DFT results

| Formula | System | Method | Remark | Result |
|---|---|---|---|---|
| substrate-free HfO<sub>2</sub> film 6 cation layers thick, cut parallel to the (-111) plane of the monoclinic P21/c crystal | 2×1 cell, bare, doped with 1 Si for Hf per 87 Å² cell, dopants in the second cation layer | PBEsol on r2SCAN+rVV10 geometries | not checked against measurements | ΔE<sub>sol</sub> (reactant α-cristobalite, product m-HfO<sub>2</sub>) 1.958 eV per Si; dopant-induced shift in the vacuum-level step ΔE<sub>vac</sub> (dopant side minus far side) -0.05 eV |
| a free-standing (101) film of 6 cation layers cut from tetragonal (P42/nmc) ZrO2 | indexed on a 3.6 × 3.6 × 5.2 Å cell, bare, doped with 1 Si for Zr per 45 Å² cell, dopants in the outermost cation layer | one-shot HSE06 on r2SCAN+rVV10 orbitals and geometries | not checked against measurements | ΔE<sub>sol</sub> (reactant α-cristobalite, product m-ZrO<sub>2</sub>) 0.892 eV per Si |